DFT results

Task: estimate the r2SCAN on r2SCAN+rVV10 geometries result for a surface Cu atom (bonded to 9 Cu, and to I of the adsorbate; level with the adsorbate-free surface's top heavy atom; one of 9 alike) beside reacted SbI3 (split into Sb (on Cu) and 3 × I (on Cu)) on clean Cu(111) surface (surface concentration Γ = 1.14 nm⁻²) (remark: other products may be lower).
Answer: Q_Bader of Cu (ground state) 0.07 e and Bader charge of Cu with the core hole (hole charge included) 0.58 e